Calculated properties

According to HSE06 (partly with r²SCAN force constants) + T-matrix and Boltzmann transport, a Mo dopant on a Si site in 4H-SiC (polytype 4H, quasicubic silicon site, charge-neutral with 2 unpaired electrons, averaged over crystal directions) (remark: the same calculation in r2SCAN missed its lab check; leaves out scattering by the defect's spin or reorientation; from a small supercell, whose images affect the defect strongly) has a κ_lat(300 K) at a defect concentration of 1×10¹⁷ cm⁻³ of 466 W/(m·K), a lattice thermal conductivity κ_L (300 K, 1e18 defects/cm³) of 433 W/(m·K), a k_L (300 K, defect conc. 1e19 cm⁻³) of 333 W/(m·K) and a lattice thermal conductivity κ_L (300 K, 1e20 defects/cm³) of 177 W/(m·K).